Simulation summary

When NbZr₂LaO₈ [C2] is calculated with r²SCAN, the a-axis lattice constant is 7.484 Å, the cell parameter along the b axis is 10.72 Å and the unit-cell edge length c is 5.292 Å. We ran r2SCAN+rVV10 on Ba on the K site (6-fold site) in PtK₄P₂ [R3̄m] (1 in every 16 substituted) (remark: doubtful: a missing or small moment may come from starting with too little spin, or none) and found that its density of electronic states g(E) within roughly 0.4 eV on either side of the Fermi level is 0.648 states/eV per atom. We ran r²SCAN on Al₅N₄P [I4̄m2] and found that its a-axis lattice constant is 3.255 Å and its unit-cell edge length c is 22.69 Å. We ran BEEF-vdW on the (010) surface plane of Ni₄Ru [Immm] (7.1 Å slab) and found that its WF is 5.18 eV. We ran HSE06+D3 on a sheet of Pt₂HfS₆ [R3̄] (3-layer-thick film) and found that its calculated E_g is 2.36 eV. When ZnCo₂Y [R3m] is calculated with HISS, the calculated E_g is 0.00 eV. When Zn substituting for In in RhPdCuIn [F-43m] (25% Zn) is calculated with PBEsol (remark: doubtful), the density of electronic states g(E) within roughly 0.4 eV on either side of the Fermi level is 0.554 states/eV per atom. We ran PBEsol+U on a Co substitutional in hexagonal diamond Si (1 in every 36 substituted) (remark: doubtful) and found that its M_tot per cell is 1 μ_B and its largest on-site spin moment is 1.111 μ_B. We ran PBEsol on Pt substituting for Ni (site 2 of 2) in alpha-NiMoO4 [C2/m] (1 in 4) (remark: doubtful: the moment doesn't fit the electron count, so bands are partly filled on this k-mesh) and found that its M_tot per cell is 5.333 μ_B and its largest on-site spin moment is 1.449 μ_B. When CeOBiS₂ [P4/nmm] is calculated with PBEsol, the formation energy from the elements is -1.74 eV per atom. When the (110) surface plane of PdFe₂Ti₃ [P4/mmm] (4.1 Å slab) is calculated with PBEsol, the density of electronic states g(E) within roughly 0.2 eV on either side of the Fermi level is 0.941 states/eV per atom. When the (010) surface plane of In₃ZrHf₂ [Cmmm] (19.7 Å slab) is calculated with optB88-vdW, the WF is 4.13 eV. When Sc6AlN7 [C2/m] is calculated with HSE06, the calculated minimum vertical band gap is 1.756 eV. When a (110) film of Pt₂RhTi₃ (~8 Å thick ({110} of the parent tetragonal lattice), outermost Pt replaced by Au) is calculated with r²SCAN, the density of electronic states g(E) within roughly 0.2 eV on either side of the Fermi level is 1.176 states/eV per atom. We ran r²SCAN on the (010) surface plane of Rh₃Ir₄Fe [C2/m] (4.0 Å slab) (remark: doubtful) and found that its density of electronic states g(E) within roughly 0.2 eV on either side of the Fermi level is 0.865 states/eV per atom, its spin polarization near E_F is 6.10 % and its largest on-site spin moment is 3.330 μ_B. When the (001) surface plane of Pd₂Ta [I4/mmm] (16.7 Å slab) is calculated with r2SCAN+SOC, the WF is 5.09 eV.